Task: estimate the PBEsol result for a substitutional Ga impurity at the Al site (Ga(Al)) (site 2 of 2) in Al2As4In3N (Cm) (sublattice concentration 1/6).
Answer: length of lattice vector a 6.980 Å, cell length b 4.027 Å, unit cell dimension c 16.76 Å, average bond length at the dopant site (4 nearest neighbors) 2.456 Å and change in cell volume per atom -0.032 %

Task: estimate the PET-OMat-S (machine-learned potential) result for the (11-20) surface of TaNbN2 (P-6m2) (4.4 Å film).
Answer: E_surf 2.18 J m⁻²

Task: estimate the HSE06@PBE result for a 2D slab of AsGeSe (Pnna) (number of layers: 3).
Answer: electron affinity χ 3.62 eV

Q: What does PBE0@PBE give for the (0 1 0) face of AlGa2InP4 (Cm) (film 9.9 angstroms in thickness)?
A: The valence band maximum below the vacuum level is 6.18 eV.

Task: estimate the PBEsol result for neutral Li at an interstitial site (Li(i)) in CuAu-type As2GaIn (supercell of 32 atoms).
Answer: maximum change in position of a host atom 0.069 Å

Task: estimate the r²SCAN result for Al3PSb2 (Cm).
Answer: V/N 26.2 Å³ per atom

Q: What does PBEsol give for the (0 1 0) face of C3HfNbTa (Imm2) (film 11.2 angstroms in thickness)?
A: The E_surf is 1.86 J m⁻².

Task: estimate the PBE+D3(BJ) result for Janus SnSSe (P3m1).
Answer: length of lattice vector a 3.749 Å, unit cell dimension c 5.896 Å, crystal density 5.316 g/cm3, mean NN distance 2.640 Å and average layer spacing d_avg 5.896 Å

Task: estimate the PBEsol result for a substitutional Zn impurity at the Al site (Zn(Al)) (site 2 of 6) in Al3GaN4 (Pm) (sublattice concentration 1/12).
Answer: length of lattice vector a 5.055 Å, cell length b 3.129 Å, unit cell dimension c 10.90 Å, average bond length at the dopant site (4 nearest neighbors) 2.000 Å and change in cell volume per atom 0.842 %

Task: estimate the PBE result for the (11-20) face of Al4AsP3 (R3m) (film 3.9 angstroms in thickness).
Answer: E_surf 0.66 J m⁻²

Task: estimate the MACE-MPA-0 (machine-learned potential) result for a neutral Nb vacancy in ilmenite-type NaNbO3 (R-3) (40-atom cell, from the pure elements).
Answer: E_form 14.04 eV

Task: estimate the LDA result for the (11-20) face of KO2Sc (R-3m) (film 8.0 angstroms in thickness).
Answer: valence band maximum below the vacuum level 4.00 eV